DFT results

RuAuZn2 (space group No. 123), neutral Au vacancy, 32-atom supercell, referenced to the pure elements
functional: DFT (r2SCAN)
E_form: 1.3 eV

IrCuIn4 (space group No. 69), Fe-for-Cu substitution, site fraction 1/4
functional: PET-OMat-S (machine-learned potential)
energy of substitution: 0.4 eV

Sr2CaAu (0 1 0) (space group No. 62), 20.6 Å thick layer
functional: r2SCAN+SOC
density of states N(E) averaged over approximately EF ± 0.2 eV: 0.882 states/eV per atom

FeMnAl2 (space group No. 123), Zn-for-Fe substitution, site fraction 1/8
functional: optB86b-vdW
density of states N(E) averaged over approximately EF ± 0.4 eV: 0.837 states/eV per atom
DOS spin polarization near EF: -24.07 %

9R-barium metagermanate
functional: DFT (PBEsol)
electron band mass: 0.33 m_0

In2BiO5 (1 0 0) (space group No. 15), 10.3 Å thick layer
functional: BEEF-vdW
remark: doubtful: the cell's symmetry or starting geometry may have kept it from a lower structure
density of states N(E) averaged over approximately EF ± 0.2 eV: 0.346 states/eV per atom

Mg2Ga (10-10) (space group No. 155), 7.7 Å thick layer
functional: hybrid DFT (HSE06)
remark: doubtful: it includes the strain energy of another functional's geometry
γ_surf: 0.7 J m⁻²

Ni5SnGe (space group No. 123)
functional: optB88-vdW
remark: doubtful: the average over energy may be far from the value at the Fermi level itself, and can even change the other way
density of states N(E) averaged over approximately EF ± 0.4 eV: 0.489 states/eV per atom